compound; space group; case; functional; strain normal to the (001) plane [%]
ordered LaAs0.8Sb0.2; I4/mmm; biaxial ε_∥ = -0.75%, (001) plane; DFT-r2SCAN; 0.231
SbSe2; C2/m; biaxial ε_∥ = +2%, (001) plane; HSE06+D3; -2.169
TiMoCo3Pt3; P-4m2; -0.75% biaxial strain in the (001) plane; DFT-PBEsol; 0.758
ordered In0.75Ga0.25As; I4/mmm; biaxial ε_∥ = +1.6%, (001) plane; DFT-r2SCAN; -0.640
Sr3In2O6; I4/mmm; -0.75% biaxial strain in the (001) plane; DFT-r2SCAN; 0.536
FeAlSn; I4mm; +1.5% biaxial strain in the (001) plane; DFT-PBEsol; -1.747
LaAlO; P4/nmm; biaxial ε_∥ = +1%, (001) plane; DFT-r2SCAN; -0.557
Ca2Ti2As2OCl2; I4/mmm; +1.5% biaxial strain in the (001) plane; DFT-PBEsol; -1.080